Calculated properties

| Crystal | Symmetry | Method | Remark | ΔH$_{f}$ [eV/atom] |
|---|---|---|---|---|
| TiW$_{3}$ | P4/mmm, No. 123 | RPA@r²SCAN | - | 0.0 |
| CsKLi$_{2}$ZrTe$_{4}$ | P2, No. 3 | r²SCAN+SOC | - | -1.2 |
| BaYPt$_{2}$ | P4/mmm, No. 123 | r²SCAN+SOC | - | -1.0 |
| Ba$_{2}$LaSbO$_{6}$ | Fm-3m, No. 225 | HSE06 | doubtful: it includes the strain energy of another functional's geometry | -2.7 |